Computed values

NaAg2 (Fd-3m) was studied in DFT-PBEsol, where its lowest optical phonon frequency at Γ (imaginary shown as negative) equals 63.51 cm^-1, its electron-phonon coupling strength λ equals 0.181 and its electron mean free path at 300 K equals 27.18 nm.